First-principles data

SrIn2O4 (P21/m, monoclinic) / evGW0@PBEsol / median energy of the optical transitions 9.821 eV
chalcopyrite ZnSiAs2 / TASK / median energy of the optical transitions 5.029 eV
TlLaIn2Cl6 (R3) / DD-RSH-CAM / median energy of the optical transitions 8.403 eV
Ba3SiS5 (P-43m, cubic) / HSE06+BSE / median energy of the optical transitions 5.935 eV
Ca6Sn2NF (Fm-3m, cubic) / DFT (r2SCAN) / median energy of the optical transitions 2.427 eV
CdAl4Sb2As2Se (Pm) / PBEsol+D3 / median energy of the optical transitions 3.859 eV
Cd2ZnHg3S3Se3 (Cm, monoclinic) / hybrid DFT (HSE06) / median energy of the optical transitions 5.308 eV
SrBi2O6 (P-31m, trigonal) / mBJ / median energy of the optical transitions 8.538 eV
HfZr2SiC4 (P3m1, trigonal) / DFT-PBEsol / median energy of the optical transitions 3.087 eV
GaAl5As6 (P-4m2, tetragonal), neutral Ga antisite on the Al site (site 2 of 3), supercell size: 48 atoms / mTASK / median energy of the optical transitions 6.021 eV
In2Ga3BAs6 (Pm, monoclinic) / MS2 / median energy of the optical transitions 3.902 eV
B4As3P (P-43m, cubic) / QSGW / median energy of the optical transitions 6.632 eV